crystal & symmetry & method & result \\
\hline
trigonal CuSnAl₂S₅ & P3m1 & rev-vdW-DF2 & crystal density 3.965 g/cc; mean nearest-neighbor separation 2.450 angstrom; unit-cell parameter a 3.579 angstrom; c 14.98 angstrom; mean distance d_avg of the 6 nearest atoms from the Sn site 2.764 angstrom \\
monoclinic CaCdZn₄O₆ & Cm & DFT-PBE & crystal density 5.088 g/cc; mean nearest-neighbor separation 2.025 angstrom; unit-cell parameter a 12.48 angstrom; b-axis length 3.416 angstrom; c 8.072 angstrom; lattice angle β of the conventional cell 104.7 deg \\